compound; system; method; remark; result
two-atom system of uncharged Ga and Lu in free space; unrestricted formalism, lowest electronic state obtained; scalar-relativistic r²SCAN; -; "N_α − N_β at R = 1.5 Å 2; N_α − N_β at R = 1.6 Å 2; N_α − N_β at R = 1.8 Å 2; N_α − N_β at R = 2.4 Å 2"
two-atom system of uncharged Be and Pb in free space; unrestricted formalism, lowest electronic state obtained; scalar-relativistic PBE0; unlike r2SCAN's; N_α − N_β at R = 0.6 Å 0.00